Calculated properties

* TiPtS3Te, sheet: DFT-r2SCAN calculated band gap 0.0 eV
* MoGeSi (space group P21/m), (010) surface, 3.4 Å film: DFT-PBE WF 4.5 eV